Simulation summary

PBEsol on rescaled r²SCAN geometries run on cobalt disilicide [Fm-3m], free-standing (111) nanofilm (thickness 1.23 nm), slab of 12 atomic planes cleaved to leave Si 0.77 Å above the underlying Co plane on each face, conduction along [1-21] at 300 K (remark: not checked against measurements) finished: ballistic Landauer conductance per width = 13.5 G₀/nm, ballistic conductance per unit area = 0.854 ×10¹⁵ S/m², ballistic conductance per area normalized to the bulk value = 1.04, conductivity relative to bulk at the same constant relaxation time = 0.824
rev-vdW-DF2 run on bare Cu(111) substrate, ordered monolayer of the carboxylic acid C12H25NO2 (R-COOH → RCOO* + ½ H2, R = 11-aminoundecyl), Γ = 4.55 molecules nm⁻², 1/cell (remark: not checked against measurements) finished: reaction energy per molecule relative to the uncoated surface and gas-phase molecules (negative = favorable) = -1.59 eV, reaction energy per unit area relative to the uncoated surface and gas-phase molecules (negative = favorable) = -7.2 eV/nm², work function of the surface without the monolayer = 5.06 eV
RPBE ΔSCF on r²SCAN+rVV10 geometries run on fully oxygen-covered TiN(111), with the O adatoms extending the N sublattice and a third of them carrying H, surface Ti atom (bonded to 3 O, and to 2 F of the adsorbate; 1.0 Å above the adsorbate-free surface's top heavy atom) beside reacted F2 (split into 2 × F (on Ti)), surface coverage 1.08 nm⁻² (remark: its lab check passed, but had no case like this; an idealized termination; other products may be lower) finished: Ti 2p3/2 relative binding energy (substrate line set to zero) = 1.60 eV
ωB97M-V//PBE0-D3(BJ) run on the gas-phase reaction Li(OEt) → LiH + MeCHO (remark: not checked against measurements; the saddle lies below the separated products) finished: H_TS − H_reactants at 298 K, single step = 130.5 kJ mol⁻¹, one-step free-energy barrier, ΔG‡, at T = 298 K and p = 1 bar = 128 kJ mol⁻¹, one-step free-energy barrier, ΔG‡, at T = 500 K and p = 1 bar = 125 kJ mol⁻¹, one-step free-energy barrier, ΔG‡, at T = 700 K and p = 1 bar = 122 kJ mol⁻¹
r2SCAN meta-GGA run on amorphous oxide with a metal composition of In:Ga:Zn = 1:3:6, Zn atom (neighbours O at 1.85, 1.88 and 1.91 Å; nearest metal Zn at 3.04 Å; 2.62 Å from the defect) at an O vacancy (charge +2; the missing O was bonded to 1 Ga and 3 Zn; nearest metals Ga at 2.1 Å, Zn at 2.4 Å, Zn at 2.4 Å, Zn at 2.6 Å and Zn at 2.9 Å) (remark: not checked against measurements; a learned potential made the glass; includes a lasting rearrangement of the glass; without the cell's charged background, about 0.2 eV higher per unit of positive charge; with the core hole its sign may differ) finished: ΔE_B(Zn 1s, initial state) with respect to the pristine-film Zn average = 0.60 eV, initial-state ΔBE(Zn 1s) vs. the same atom without the defect = 1.26 eV
HSE06 on r²SCAN geometries run on amorphous In-Ga-O with In:Ga = 3:1, O atom (bonded to 3 In; 2.95 Å from the defect) at an O vacancy (charge +2; the missing O was bonded to 3 In; nearest metals In at 2.3 Å, In at 2.4 Å, In at 2.5 Å, In at 2.8 Å and Ga at 3.7 Å) (remark: such values missed their lab check; a learned potential made the glass) finished: ¹⁷O quadrupole coupling C_Q (eQV_zz/h) = 3.79 MHz
rev-vdW-DF2//r²SCAN+rVV10 run on bare WC(0001), ending in W, etch step Cl2(g) → 2 Cl (each on 3 W) (Cl2 breaking its Cl-Cl bond), 0.88 nm^2 surface supercell (remark: not checked against measurements) finished: reaction energy referenced to the separated reactants = -5.78 eV
DD-r²SCAN run on m-hafnium oxide, Cu_Hf center, ground-state configuration in each charge state (remark: the spin is unsure; not checked against measurements) finished: ΔV_rel (q = -1, E_F = E_V) = -1.4 Å3, relaxation volume for q = -1, E_F at the CBM = -2.7 Å3
ωB97M-V/SMD//B3LYP-D4 run on sixth transition state in the aqueous cleavage of the Si-N bond of Si(NH2)2F-N(SiH3)2 (a cluster model of silicon nitride) by water, 3 further explicit waters, in pure water, associative path; at this point: H transfer finished: Si-N Wiberg bond order (bond to the leaving group) = 0.40, IAO-derived charge of the silicon center = 1.79 e, charge of the departing N atom in the intrinsic atomic orbital basis = -1.09 e
r2SCAN meta-GGA run on trimolybdenum silicide [Pm-3n], free-standing (110) nanofilm (thickness 0.78 nm), 9 atomic layers, Si-terminated on both sides, T = 300 K, transport along [001] (remark: not checked against measurements) finished: ballistic conductance per unit width at E − E_F = -0.2 eV = 4.00 G₀/nm, ballistic conductance per unit width at E − E_F = -0.1 eV = 5.10 G₀/nm, ballistic conductance per unit width at E − E_F = +0.1 eV = 5.21 G₀/nm, ballistic conductance per unit width at E − E_F = +0.2 eV = 5.98 G₀/nm
ωB97M-V//ωB97X-D3(BJ) run on H⁻ formation from gaseous CF3CH2CH3 by electron-induced ion-pair dissociation, leaving CF3CH2CH2⁺, parent molecule: 1,1,1-trifluoropropane (remark: not checked against measurements) finished: minimum energy thermochemically required for the reaction at 0 K = 12.27 eV
r²SCAN+rVV10 run on 5-layer stack of WSe2 in AbA CaC BcB CaC AbA stacking, stacking notation starts at the bottom, capitals mark anions (remark: not checked against measurements) finished: site-averaged electrostatic potential difference φ_2 − φ_1 (layers indexed bottom to top) = 54.7 mV, electron transfer into layer 2 from the underlying layer 1 = -1.50 ×10¹² cm⁻², site-averaged electrostatic potential difference φ_3 − φ_2 (layers indexed bottom to top) = 48.1 mV, electron transfer into layer 3 from the underlying layer 2 = -1.47 ×10¹² cm⁻², site-averaged electrostatic potential difference φ_4 − φ_3 (layers indexed bottom to top) = -48.1 mV, electron transfer into layer 4 from the underlying layer 3 = 1.47 ×10¹² cm⁻²
ωB97M-V/SMD//B3LYP-D4 run on the aqueous oxidation of the Si-Si bond of Si(OH)3-SiH3 (a cluster model of silicon) by H2O2, 2 further explicit waters, etchant at 1 mol/L, multistep oxidation (remark: this method missed its lab check) finished: electronic energy of the entrance-channel complex relative to the separated-reactant asymptote = -38.4 kJ mol⁻¹, E_elec rel. to isolated reactants (TS1, Si-O formation, 2 × H transfer) = 23.1 kJ mol⁻¹, electronic energy ΔE of the first intermediate (an adduct) with the separated reactants as zero = 22.3 kJ mol⁻¹, electronic energy of the second transition state (hydrogen transfer) with respect to the isolated reactants = 21.1 kJ mol⁻¹, E_el(INT2, adduct) − E_el(separated reactants) = -3.6 kJ mol⁻¹, electronic energy of the third transition state relative to the separated reactants (Si-O forms, Si-Si breaks, O-O breaks and H transfer) = 40.3 kJ/mol
scalar-relativistic Hartree-Fock run on an isolated pair of neutral Ni and Pt atoms, lowest electronic state found, head-on collision, by centre-of-mass energy (remark: not checked against measurements; lacks spin-orbit coupling, which matters here) finished: distance of closest approach at 3 eV = 1.869 Å, distance of closest approach at 10 eV = 1.630 Å, distance of closest approach at 30 eV = 1.376 Å, distance of closest approach at 100 eV = 1.100 Å
r²SCAN molecular dynamics run on silicon nitride, N recoil, β-Si3N4 lattice, site on a triad axis, 3-fold coordinated by Si, cell size 182 atoms, temperature 0 K, recoil misaligned from [-1010] by ca. 3° and aimed 50° off a bonded neighbour, Si atom at a lateral offset of 1.3 Å and a forward distance of 1.1 Å finished: largest single-atom E_kin excluding the struck atom, following a recoil of 24.8 eV = 7.2 eV
LAK on r²SCAN geometries run on amorphous oxide with a metal composition of In:Ga:Zn = 1:1:4, Zn atom (bonded to 4 O; 3.97 Å from the defect) at an O vacancy (charge 0; the missing O was bonded to 1 In, 1 Ga and 2 Zn; nearest metals Ga at 1.6 Å, Zn at 1.7 Å, In at 2.4 Å, Zn at 2.6 Å and Zn at 3.3 Å) (remark: such values missed their lab check; a learned potential made the glass) finished: zinc-67 quadrupolar coupling C_Q = -15.1 MHz
rev-vdW-DF2//r²SCAN+rVV10 run on NH2/NH3-terminated AlN(0001), with NH2 on 3/4 and NH3 on 1/4 of the topmost Al atoms, reaction Ru(C6H6)(chd) → Ru(C6H6)* + chd (Ru(C6H6)(chd) = (benzene)(1,3-cyclohexadiene)ruthenium), simulation cell cross-section 1.00 nm² (remark: r2SCAN+rVV10 missed its lab check on barriers; a lower path may exist; a spin crossing wasn't calculated; the path was followed in a higher electronic state; the polar slab has an unscreened field) finished: activation barrier relative to the adsorbed state = 2.82 eV, energy of the transition state with respect to the separated reactants = 2.28 eV
rev-vdW-DF2 run on the reaction HCO* → CH* + O* on Al/Ni-terminated NiAl(110) (remark: not checked against measurements) finished: ΔE_rxn (species adsorbed separately) = -1.03 eV
rev-vdW-DF2//r²SCAN+rVV10 run on bare Ru(0001), reaction Ru(EtCp)(NC4H4) → Ru(EtCp)* + NC4H4* (Ru(EtCp)(NC4H4) = (ethylcyclopentadienyl)(pyrrolyl)ruthenium) at a full inhibitor layer of acetylacetone (enol) (bound by Hacac → C5H7O2* + ½ H2; 2.5 per nm²), less one molecule per cell,, 1.57 nm² cell (remark: not checked against measurements; the inhibitors move aside, over an unknown barrier) finished: energy of the transition state with respect to the separated reactants = -0.78 eV, activation barrier relative to the adsorbed state = 0.36 eV, TS energy on the inhibited surface relative to that on the uninhibited surface, each at its best site = 2.38 eV, reaction energy before product desorption, relative to the separated reactants = -1.28 eV
ωB97M-V//ωB97X-D3(BJ) run on gas-phase ZrO homolysis to Zr and O (remark: not checked against measurements; a ground state's spin is unsure; spin-contaminated; an atom's spin-orbit lowering may be too small) finished: bond dissociation energy (BDE) at 0 K = 7.60 eV
DFT (PBEsol) run on Ca-doped BaZrO3 perovskite (2 Ca replacing Ba per 8 f.u.), one quasi-random cell, stress-free, space group Pmm2 (remark: not checked against measurements) finished: lowest non-acoustic phonon frequency at the gamma point (40-atom cell, LO-TO splitting omitted) = 57 cm-1, frequency of the hardest optical Γ mode in the 40-atom cell with no LO-TO correction = 778 cm-1
r²SCAN ΔSCF on r²SCAN+rVV10 geometries run on pristine NiSi(010) in the Pnma setting with b as the smallest lattice parameter, Cl atom (bonded to Hf, and to Si of the surface) of intact adsorbed HfCl4, surface coverage 0.89 nm⁻² (remark: not checked against measurements; the thin slab distorts; the surface is metastable, as it has a lower form) finished: ΔE_B(Cl 2p3/2) relative to Hf-bonded Cl in HfCl4 gas with the surface's pre-adsorption work function added = -1.94 eV, Cl 2p3/2 binding-energy shift excluding final-state relaxation, relative to Cl bound to Hf in gaseous HfCl4 and aligned to the vacuum level by adding the adsorbate-free work function = 0.52 eV, final-state component ΔE_final of the Cl 2p3/2 shift from Cl bonded to Hf in HfCl4 gas, after addition of the work function of the surface without adsorbate = -2.46 eV
HSE06 ΔSCF on r²SCAN geometries run on low-density amorphous structure of InGaZnO4 at 5.24 grams per cubic centimetre, O atom (of those within 4 Å) whose 1s level changes most at an O vacancy (charge +2) (remark: not checked against measurements; a learned potential made the glass; some sites aren't minima in HSE06; most sites include a lasting rearrangement of the glass) finished: 1σ of the O 1s CLS (N = 32 sites) = 0.58 eV
transition-state theory on r²SCAN+rVV10 run on amorphous SiO2 with 4.1 OH per nm², etch step (*O)3Si(OH) + HF(g) + H2O(g) → (*O)3SiF + H2O(g) + H2O(g) (HF replacing OH, with H2O as the proton's relay), at a site where one Si atom starts bonded to O at 1.60, O at 1.63, O at 1.64, O at 1.64 Å, 1.45 nm² cell (remark: this method missed its lab check on barriers; one patch of a glass that a learned potential made; one site of one small amorphous model; the products lie above the transition state; the surface is metastable, as it has a lower form) finished: log10 k (k in s⁻¹) at 25 °C, starting from the adsorbed state = -1.1, log10 k (k in s⁻¹) at 250 °C, starting from the adsorbed state = 4.6, log10 k (k in s⁻¹) at 600 °C, starting from the adsorbed state = 7.6